Simulation summary

* amorphous SiO2 with 4.1 OH per nm², carrying the product of O-H* + Mo(PhEt)2 → O-Mo(PhEt)(PhEt·H)*, H2 adsorbed, 1.45 nm² cell: r2SCAN+rVV10 (remark: one patch of a glass that a learned potential made; the precursor's own reaction is doubtful; the slab has a lower form) shortest distance from the molecule's H to the surface's H 2.16 Å, net Bader charge of the adsorbed molecule 0.01 e
* amorphous indium gallium zinc oxide (In:Ga:Zn = 3:1:2 in atomic ratio) with interstitial oxygen, at a site where it rests at charge 0 as a peroxide ion, with O bonded to Ga at 1.89 Å, In at 2.25 Å, and O bonded to In at 2.29 Å, In at 2.31 Å: DD-PBE0 (remark: a learned potential made the glass; not checked against measurements, and a related check on crystals missed; one site in one model) transition level below conduction band (0/-2) 1.08 eV, transition level above valence band (0/-2) 1.85 eV
* amorphous Al2O3 with 7.2 OH per nm², reaction O-H* + MoOF4 → O-MoOF3* + HF at a full inhibitor layer of acetylacetone (enol) (bound by Hacac + OH* → C5H7O2* + H2O; 3.6 per nm²), less one molecule per cell,, 1.11 nm² cell: optB88-vdW//r2SCAN+rVV10 (remark: not checked against measurements; one patch of a glass that a learned potential made; the slab has a lower form) reaction energy (from the separated reactants to the adsorbed products) -1.42 eV, reaction energy (from the separated reactants to the separated products) -0.96 eV
* adsorbate-free Mo(110) surface, ordered monolayer of the alkyne C8H6 (R-C≡CH → RCC* + ½ H2, R = phenyl), 3.58 molecules per nm², 1 per cell: optB88-vdW on rev-vdW-DF2 geometries (remark: not checked against measurements) reaction energy per molecule (from the uncoated surface and the gas, negative if favourable) -3.69 eV
* amorphous phase of InGaZnO4 (270 K/ps quench), O atom (bonded to 2 In and 2 Zn; 3.16 Å from the defect) at an O vacancy holding one H (charge +1; as H on metal; the missing O was bonded to 1 In, 1 Ga and 1 Zn; nearest metals Ga at 2.0 Å, In at 2.1 Å, Zn at 2.7 Å, In at 3.1 Å and Ga at 3.4 Å): LAK on r2SCAN geometries (remark: such values missed their lab check; a learned potential made the glass; the sign means little, as η is near 1) quadrupole coupling C_Q of ¹⁷O 2.04 MHz
* Ru(0001) (clean surface), HfCl4 adsorbed on a full inhibitor layer of thiophene (bound by thiophene → C4H4S*; 2.5 per nm²), less one molecule per cell,, 1.57 nm² cell: transition-state theory on rev-vdW-DF2//r2SCAN+rVV10 (remark: not checked against measurements; with estimated vibrations) Arrhenius activation energy of molecular desorption (250 °C) 1.37 eV, log10 of the rate constant of molecular desorption in s⁻¹ (150 °C) 1.2, log10 of the rate constant of molecular desorption in s⁻¹ (250 °C) 4.4, log10 of the rate constant of molecular desorption in s⁻¹ (350 °C) 6.5
* tetragonal (P42/nmc) HfO2, clamped to the polar phase's (011) plane at -1% biaxial strain, in its own lowest orientation: DFT (LDA) (remark: the same calculation in r2SCAN+rVV10 missed its lab check; the tetragonal cell is distorted, and is tetragonal only on average) mean static permittivity (at fixed strain) 25.0, static permittivity normal to the film (at fixed strain, with its fourfold axis in the film's plane) 26.6, lowest principal static permittivity (at fixed strain) 18.8, middle principal static permittivity (at fixed strain) 26.6, highest principal static permittivity (at fixed strain) 29.8
* splitting of chemisorbed AlI4 into adsorbed AlI3 and an iodine adatom on Al-terminated θ-CuAl2(001): harmonic transition-state theory on rev-vdW-DF2 (remark: this method missed its lab check on barriers; an adsorbate has partly split) log10 of the forward rate constant in s⁻¹ (200 °C) 10.7, log10 of the forward rate constant in s⁻¹ (300 °C) 10.9, log10 of the forward rate constant in s⁻¹ (400 °C) 11.1
* the first transition state in the aqueous cleavage of the Si-O bond of Si(CH=CH2)(OH)2-OSiH3 (a cluster model of a low-k film or a silane's monolayer) by H3PO4, 3 further explicit waters, etchant at 1 mol/L, associative path; at this point: Si-O forms: B3LYP-D4/C-PCM Si-O distance (bond to the leaving group) 1.706 Å, magnitude of the imaginary frequency 54 cm-1, Si-O distance (forming bond) 2.099 Å, angle between the forming bond and the bond to the leaving group 175 degrees
* vapor-phase SnF(OH) splitting into neutral SnF and OH fragments: CCSD(T)//ωB97X-D3(BJ) (remark: not checked against measurements) bond dissociation energy at 0 K 4.17 eV
* bare Mo(110) versus amorphous Si3N4 with 4.3 NH2 and 4.3 NH per nm², initial uptake of MoCl5 after the inhibitor pyrrole (100 Pa; a full layer wherever it stays), precursor at 10 Pa: transition-state theory on optB88-vdW//r2SCAN+rVV10 (no better than guessing on published processes) (remark: r2SCAN+rVV10 missed its lab check on sticking probabilities; first steps on ideal surfaces, not a film's selectivity; one patch of a glass that a learned potential made; the limits are for a further step that takes 1 s or no time; the slab has a lower form; this approach missed its lab check on selectivity; uptake on Mo(110) is rough; uptake on Si3N4 is rough) lower limit of log10 of the uptake rate on Mo(110) over that on Si3N4 (400 °C) -4.6, lower limit of log10 of the uptake rate on Mo(110) over that on Si3N4 (550 °C) -6.6, upper limit of log10 of the uptake rate on Mo(110) over that on Si3N4 (400 °C) 0.0, upper limit of log10 of the uptake rate on Mo(110) over that on Si3N4 (550 °C) -2.0
* a-In–Ga–Zn–O with cation ratio In:Ga:Zn = 1:1:2, O atom (bonded to 1 In, 1 Ga and 2 Zn at 1.81 to 2.19 Å), defect-free, quenched sample 1: HSE06 on r2SCAN geometries (remark: such values missed their lab check; a learned potential made the glass) quadrupole coupling C_Q of ¹⁷O -2.31 MHz
* TaN [Fm-3m], randomly placed O atoms on N sites, 12.0 per 100 lattice sites, or 24% of the N sites, atoms at rest, averaged over directions: r2SCAN + Kubo-Greenwood on PBEsol geometries (remark: not checked against measurements; the perfect host distorts too; part may come from the host's own distortion; the lattice partly rebuilt itself on relaxing; a cell changed shape, which a film might not allow) residual resistivity 192 μΩ cm, residual resistivity per defect concentration 16 μΩ cm per % of sites
* Sr-site-substituted SrTiO3 in the perovskite structure (3 Ba per 4 f.u.), lowest arrangement found, (111) film at +2% biaxial strain, space group Pm, pseudocubic axes a ≤ b ≤ c: DFT (LDA) (remark: the same calculation in PBEsol on the r2SCAN+rVV10 structure missed its lab check; for one orientation of the dopants) optical permittivity along a 5.95, optical permittivity along b 5.97, optical permittivity along c 5.97
* Lu3Pt4 [R-3], r2SCAN structure: LAK product ρλ of resistivity and mean free path (constant mean free path, along a) 25.8 ×10⁻¹⁶ Ω m², product ρλ of resistivity and mean free path (constant mean free path, along c) 22.7 ×10⁻¹⁶ Ω m², product ρλ of resistivity and mean free path (constant mean free path, from the conductivity's mean over directions) 24.7 ×10⁻¹⁶ Ω m²
* substrate-free Hf0.5Zr0.5O2 film with a thickness of 8 cation layers, cut parallel to the (011) plane of the polar Pca21 crystal, polar axis c, Hf and Zr in alternate planes, with 1 HCl taken up on each face per 37 Å² cell: r2SCAN+rVV10 (remark: not checked against measurements; it may have no barrier to the lower form; only metastable) mean cation Bader charge in cation layer 1 (counted from the polarization's positive face) 2.61 e, mean cation Bader charge in cation layer 2 (counted from the polarization's positive face) 2.65 e, mean cation Bader charge in cation layer 3 (counted from the polarization's positive face) 2.66 e, mean cation Bader charge in cation layer 4 (counted from the polarization's positive face) 2.67 e, mean cation Bader charge in cation layer 5 (counted from the polarization's positive face) 2.67 e, mean cation Bader charge in cation layer 6 (counted from the polarization's positive face) 2.67 e